Computed values

| crystal | theory | remark | result |
|---|---|---|---|
| (55-1)/(117)[1-10] asymmetric tilt CSL boundary (Σ = 3) in B1-phase MgO | GGA-PBEsol | not checked against measurements | grain boundary energy 2.148 J/m² |
| Σ17 (530)[001] symmetric tilt grain boundary in β-Sn | RPBE | the same calculation in r2SCAN missed its lab check; may depend on the cell's size; the boundary is a wide layer | grain boundary energy 0.168 J/m² |
| Σ13 (431)[-111] symmetric tilt grain boundary in rock-salt TiN | RPBE | not checked against measurements | grain boundary energy 2.092 J/m² |
| the asymmetric 48.9° grain boundary (1 -4 0)/(-10 -2 7) (Σ51) in L12 Al3Li | r²SCAN | not checked against measurements | grain boundary energy 0.59 J/m² |
| Σ17 (530)[001] symmetric tilt grain boundary in C11b MoSi2 | r²SCAN | not checked against measurements | grain boundary energy 1.778 J/m²; excess volume per area 0.19 Å |
| the Σ3 (77-5)/(-1 -1 11)[1-10] asymmetric tilt grain boundary in fcc Ir | RPBE | the same calculation in r2SCAN missed its lab check | grain boundary energy 1.348 J/m² |
| Σ33 (441)[1-10] symmetric tilt grain boundary in fcc Cu | r²SCAN | this method missed its lab check; a lower structure may exist; may depend on the cell's size | grain boundary energy 0.845 J/m²; excess volume per area 0.18 Å |
| Σ3 (110) twist grain boundary in bcc Ta | GGA-PBEsol | the same calculation in r2SCAN missed its lab check | grain boundary energy 0.294 J/m² |